Computed values

AlMe3 adsorbed on amorphous SiO2 with 4.1 OH per nm², associative (non-dissociative) adsorption at 0.69 nm⁻² by r2SCAN+rVV10 (remark: one small patch, and a learned potential made the glass; the surface is metastable, as it has a lower form; at best metastable, as a reacted form is lower in r2SCAN+rVV10) -> shortest bond from adsorbate Al to surface O 1.99 Å, largest Δr(Al–C) upon adsorption 0.052 Å